an Al(100) (Fm-3m)/Bi2O2Se(103) (I4/mmm) junction, lattice match 2 was studied in r²SCAN+rVV10 (remark: this method failed a lab check: work of separation), where its ideal work of separation (W_sep) equals 1.24 J m-2.

a Ti(0001) (P6_3/mmc)/NbAs2(10-1) (C2/m) junction was studied in r²SCAN+rVV10, where its ideal work of separation (W_sep) equals 3.87 J m-2, its shortest film–substrate distance equals 2.50 Å and its work function difference (Ti minus NbAs2) equals -0.404 eV.

Within r²SCAN+rVV10, an Al(100) (Fm-3m)/Bi2OS2(001) (P4/nmm) junction (remark: this method failed a lab check: work of separation) is found to have an ideal work of separation (W_sep) of 0.826 J m-2.

Within r²SCAN+rVV10, P-3m1 Zr5Te6(10-11) on F-43m ZnTe(110) (remark: this method failed a lab check: work of separation) is found to have an ideal work of separation (W_sep) of 0.483 J m-2.

Within r²SCAN+rVV10, a PtSi(011) (Pnma)/Rh(111) (Fm-3m) junction, lattice match 2 is found to have an ideal work of separation (W_sep) of 3.77 J m-2, a shortest film–substrate distance of 2.20 Å and a work function difference (PtSi minus Rh) of -0.125 eV.

Tl(0001) on YAlO3(001) was studied in r²SCAN+rVV10 (remark: this method failed a lab check: a work of adhesion's change between two substrates), where its separation work equals 0.560 J m-2, its adhesion work (no more than twice the surface energy of the metal) equals 0.557 J m-2 and its wetting angle equals 79.1 deg.

Within r²SCAN+rVV10, a LiB3O5(100) (Pna2_1)/CuGaS2(110) (I-42d) junction is found to have an ideal work of separation (W_sep) of 0.589 J m-2, a shortest film–substrate distance of 1.90 Å and an interfacial dipole shift of -1.37 eV.

a LiTl(110) (Pm-3m)/Na(110) (Im-3m) junction was studied in r²SCAN+rVV10, where its ideal work of separation (W_sep) equals 0.825 J m-2, its shortest film–substrate distance equals 2.87 Å and its work function difference (LiTl minus Na) equals 0.681 eV.